Computed values

Crystal & Space group & System & Functional & Remark & Result \\
\hline
TiCr$_5$ & C2/m, monoclinic & ε$_{biax}$ = -1.6% in the (010) plane & TASK & - & N(E) within ~0.2 eV of E$_F$ 0.592 states/eV per atom \\
In$_2$AsN & P4/mmm, tetragonal & 6 GPa & HSE & - & cell volume per atom 17.0 Å³/atom \\
SnPb$_3$S$_2$Se$_2$ & Cm, monoclinic & - & B3PW91 & doubtful: the cells may differ in a second way, such as a distortion that only some of them made, so their differences needn't come from the stated change & calculated E$_g$ 1.06 eV \\
Co$_3$Ga$_2$B$_2$ & Cmmm, orthorhombic & lattice fixed to that of Co$_3$Al$_2$B$_2$ & r²SCAN & - & N(E) within ~0.2 eV of E$_F$ 0.604 states/eV per atom \\
MgHgZn$_2$Te$_4$ & P3m1, trigonal & - & LDA & - & average electron effective mass 0.06 m0 \\
ScPdAs & F$\bar{4}$3m, cubic & - & WC & - & hole conductivity effective mass (directional harmonic mean) 0.209 m0; polycrystalline shear modulus in the Voigt-Reuss-Hill approximation 42.59 GPa; E$_{Hill}$ 114.2 GPa; elastic tensor component C$_{11}$ 154.3 GPa; elastic tensor component C$_{12}$ 102.5 GPa \\
beta-NiMn & - & uniaxially strained by -0.8% along [110] & GGA-PBEsol & - & magnetization M 2.15 Bohr magnetons per atom \\
Ag$_6$TaNbS$_8$ & P$\bar{4}$m2, tetragonal & - & r2SCAN-L & - & E$_{form}$ -0.56 eV atom⁻¹ \\
CuHg$_2$GaTe$_4$ & I$\bar{4}$2m, tetragonal & - & PET-OMat-S (machine-learned potential) & - & elastic tensor component C$_{44}$ 24.38 GPa; Poisson's ratio ν$_H$ in the Hill approximation 0.312; longitudinal acoustic velocity (polycrystalline average) 3.027 km s⁻¹; aggregate shear-wave velocity V$_S$ 1.583 km s⁻¹; Debye characteristic temperature from elastic data 165.5 K \\
Ti$_5$Cr & P4/mmm, tetragonal & - & HSE & - & N(E) within ~0.2 eV of E$_F$ 1.052 states/eV per atom \\
K$_4$Be$_4$AsP$_3$ & Imm2, orthorhombic & - & r²SCAN & doubtful & average electron effective mass 0.45 m0 \\
SrPbTe$_2$ & R$\bar{3}$m, rhombohedral & - & PET-OMat-S (machine-learned potential) & - & cell volume per atom 37.0 Å³/atom \\
ScZrRuAu & P4mm, tetragonal & - & HSE12 & doubtful & mean Fermi velocity ⟨v$_F$⟩ 5.986 10⁵ m/s \\
ordered Sc$_{0.5}$Al$_{0.5}$N & P4/mmm, tetragonal & 8 GPa & LDA & - & calculated E$_g$ 0.54 eV \\
HfPdGe & F-43m & - & AM05 & - & E$_{form}$ -0.75 eV atom⁻¹ \\
SrAg$_2$PbS$_4$ & I$\bar{4}$2m, tetragonal & - & GGA-PBEsol & - & N(E) within ~0.2 eV of E$_F$ 0.529 states/eV per atom \\